Ag2ZnAuF6 [P-1], 197Au Mössbauer spectrum by DFT-r2SCAN → nuclear quadrupole splitting of Au -0.72 mm/s, electric field gradient V$_{zz}$ at Au -6.75 ×10²¹ V/m², asymmetry parameter η of the Au EFG tensor 0.23
orthorhombic cesium cadmium gold telluride CsCdAuTe$_2$ [Cmme, No. 67], Mössbauer hyperfine parameters of 197Au by r2SCAN+rVV10 → nuclear quadrupole splitting of Au -4.96 mm/s, electric field gradient V$_{zz}$ at Au -45.9 ×10²¹ V/m², asymmetry parameter η of the Au EFG tensor 0.35
orthorhombic rubidium gold sulfide RbAuS [Cmcm, No. 63], Mössbauer hyperfine parameters of 197Au by r2SCAN+rVV10 → nuclear quadrupole splitting of Au -5.83 mm/s, electric field gradient V$_{zz}$ at Au -54.9 ×10²¹ V/m², asymmetry parameter η of the Au EFG tensor 0.07
rhombohedral SrAg$_2$Au intermetallic [R3m, No. 160], Mössbauer hyperfine parameters of 197Au by DFT-r2SCAN → nuclear quadrupole splitting of Au 2.30 mm/s, electric field gradient V$_{zz}$ at Au 21.7 ×10²¹ V/m², asymmetry parameter η of the Au EFG tensor 0.00
Fe2Pt9Au [P4/mmm], 197Au Mössbauer spectrum by DFT-r2SCAN → nuclear quadrupole splitting of Au 0.33 mm/s, electric field gradient V$_{zz}$ at Au 3.14 ×10²¹ V/m², asymmetry parameter η of the Au EFG tensor 0.00
hexagonal CaPd$_3$Au$_2$ intermetallic [P6/mmm, No. 191], Mössbauer hyperfine parameters of 197Au by DFT-r2SCAN → nuclear quadrupole splitting of Au -2.51 mm/s, electric field gradient V$_{zz}$ at Au -23.7 ×10²¹ V/m², asymmetry parameter η of the Au EFG tensor 0.00
orthorhombic vanadium iridium boride VIrB$_3$ [Cmcm, No. 63], Mössbauer hyperfine parameters of 193Ir by DFT-r2SCAN → nuclear quadrupole splitting of Ir -0.76 mm/s, electric field gradient V$_{zz}$ at Ir -4.74 ×10²¹ V/m², asymmetry parameter η of the Ir EFG tensor 0.52
TaWIr2 [Pmmm], 193Ir Mössbauer spectrum by DFT-r2SCAN → nuclear quadrupole splitting of Ir -0.35 mm/s, electric field gradient V$_{zz}$ at Ir -2.17 ×10²¹ V/m², asymmetry parameter η of the Ir EFG tensor 0.46
trigonal nickel gold germanide NiAuGe$_2$ [P$\bar{3}$m1, No. 164], Mössbauer hyperfine parameters of 197Au by DFT-r2SCAN → nuclear quadrupole splitting of Au -2.63 mm/s, electric field gradient V$_{zz}$ at Au -24.8 ×10²¹ V/m², asymmetry parameter η of the Au EFG tensor 0.00
monoclinic Ti$_8$AuSn$_2$ intermetallic [C2/m, No. 12], Mössbauer hyperfine parameters of 197Au by DFT-r2SCAN → nuclear quadrupole splitting of Au -3.51 mm/s, electric field gradient V$_{zz}$ at Au -31.8 ×10²¹ V/m², asymmetry parameter η of the Au EFG tensor 0.49
orthorhombic IrCu$_2$Zn$_8$ intermetallic [Immm, No. 71], Mössbauer hyperfine parameters of 193Ir by DFT-r2SCAN → nuclear quadrupole splitting of Ir -1.20 mm/s, electric field gradient V$_{zz}$ at Ir -7.63 ×10²¹ V/m², asymmetry parameter η of the Ir EFG tensor 0.32
Zr2Ir3Al [P63/mmc], 193Ir Mössbauer spectrum by DFT-r2SCAN → nuclear quadrupole splitting of Ir -3.83 mm/s, electric field gradient V$_{zz}$ at Ir -23.7 ×10²¹ V/m², asymmetry parameter η of the Ir EFG tensor 0.56